Computed values

[Meep, on r2SCAN with the gap of G0W0@r2SCAN] CsTi2SbO6 in R3, gap: G0W0, wavelength: 193, period: 100, width: 30, height: 150: WGP ER (λ = 193 nm) = 29.5 dB, optical transmission through the wire-grid polarizer (WGP) at 193 nm = 21 %
[Meep, on r2SCAN+rVV10 with the gap of HSE06] Ca3MgTe2Br4 in R3m, gap: HSE06, wavelength: 193, period: 100, width: 30, height: 150: WGP ER (λ = 193 nm) = 36.0 dB, optical transmission through the wire-grid polarizer (WGP) at 193 nm = 27 %
[an index that was given by hand] BiWSbO6 in Pca2_1, gap: HSE06, wavelength: 193, period: 100, width: 30, height: 150 (remark: with an index that was given by hand): WGP ER (λ = 193 nm) = 45.0 dB, optical transmission through the wire-grid polarizer (WGP) at 193 nm = 28 %, film refractive index at 193 nm = 2.25, Im(ñ) of the film at 193 nm = 1.11
[Meep, on r2SCAN+rVV10 with the gap of HSE06] GeSb2O5 in Cmc2_1: WGP ER (λ = 193 nm) = 33.3 dB, optical transmission through the wire-grid polarizer (WGP) at 193 nm = 26 %
[Meep, on r2SCAN with the gap of HSE06] ilmenite nickel titanate: WGP ER (λ = 193 nm) = 34.8 dB, optical transmission through the wire-grid polarizer (WGP) at 193 nm = 27 %
[Meep, on r2SCAN with the gap of HSE06] Mg2ZnN2 (magnesium zinc nitride) in I4/mmm, gap: HSE06, wavelength: 193, period: 100, width: 30, height: 150: WGP ER (λ = 193 nm) = 37.0 dB, optical transmission through the wire-grid polarizer (WGP) at 193 nm = 28 %
[Meep, on r2SCAN+rVV10 with the gap of HSE06] Ag3PS4 in Pmn21: WGP ER (λ = 193 nm) = 37.7 dB, optical transmission through the wire-grid polarizer (WGP) at 193 nm = 26 %
[Meep, on r2SCAN+U with the gap of HSE06] TaV3O8 in Immm: WGP ER (λ = 193 nm) = 35.3 dB, optical transmission through the wire-grid polarizer (WGP) at 193 nm = 29 %
[Meep, on r2SCAN with the gap of HSE06] ZnGaAlS4 (zinc gallium aluminum sulfide) in I-4: WGP ER (λ = 193 nm) = 34.5 dB, optical transmission through the wire-grid polarizer (WGP) at 193 nm = 18 %
[Meep, on r2SCAN+U with the gap of HSE06] Ti3Ta2V4WO20 in Cm: WGP ER (λ = 193 nm) = 37.2 dB, optical transmission through the wire-grid polarizer (WGP) at 193 nm = 25 %
[an index that was given by hand] brannerite-type cadmium metavanadate, gap: HSE06, wavelength: 193, period: 100, width: 30, height: 150 (remark: with an index that was given by hand): WGP ER (λ = 193 nm) = 56.9 dB, optical transmission through the wire-grid polarizer (WGP) at 193 nm = 28 %, film refractive index at 193 nm = 2.20, Im(ñ) of the film at 193 nm = 1.17
[an index that was given by hand] MgNi2V2O8 (magnesium nickel vanadium oxide) in Cmce, gap: HSE06, wavelength: 193, period: 100, width: 30, height: 150 (remark: with an index that was given by hand): WGP ER (λ = 193 nm) = 51.2 dB, optical transmission through the wire-grid polarizer (WGP) at 193 nm = 28 %, film refractive index at 193 nm = 2.19, Im(ñ) of the film at 193 nm = 1.19
[Meep, on r2SCAN] Ta5Sn2Ge (tantalum tin germanide) in I4/mcm, gap: HSE06, wavelength: 193, period: 100, width: 30, height: 150: WGP ER (λ = 193 nm) = 27.0 dB, optical transmission through the wire-grid polarizer (WGP) at 193 nm = 29 %
[Meep, on r2SCAN with the gap of HSE06] YIrH6 in R-3m: WGP ER (λ = 193 nm) = 36.4 dB, optical transmission through the wire-grid polarizer (WGP) at 193 nm = 26 %
[Meep, on r2SCAN with the gap of HSE06] GaAlN2 (gallium aluminum nitride) in Pna2_1: WGP ER (λ = 193 nm) = 8.7 dB, optical transmission through the wire-grid polarizer (WGP) at 193 nm = 46 %
[Meep, on r2SCAN+U with the gap of HSE06] copper titanate in Ibca: WGP ER (λ = 193 nm) = 40.8 dB, optical transmission through the wire-grid polarizer (WGP) at 193 nm = 28 %